Calculated properties

Q: What does r2SCAN meta-GGA give for the recoil ejection of H from the surface of β-phase Si3N4(0001) functionalized with 6.0 OH nm⁻² and 6.0 NH nm⁻² (H coordinated to 1 N of the surface, topmost atom 0.69 Å higher, H kicked straight out along the normal, lateral cell area 1.50 nm², 0 K) (remark: not checked against measurements)?
A: The unrelaxed removal energy of neutral H (all atoms fixed) is 4.86 eV.